First-principles data

Formula & System & Method & Remark & Transition-state energy relative to the separated reactants [eV] & Activation barrier from the adsorbed state [eV] \\
\hline
non-crystalline SiO₂ with 4.1 surface OH groups per square nanometer & reaction O-H* + MoO2Cl2 → O-MoO2Cl* + HCl at a full inhibitor layer of bis(dimethylamino)dimethylsilane (bound by SiMe2(NMe2)2 + H* → SiC4H12N* + C2H7N; 2.1 per nm²), less one molecule per cell,, 1.45 nm² periodic slab model & rev-vdW-DF2//r2SCAN+rVV10 & not checked against measurements; a higher saddle may lie on the way; an unconfirmed saddle; one patch of a glass that a learned potential made; the reference layer relaxed to a lower form; the slab has a lower form & 0.28 & 0.84 \\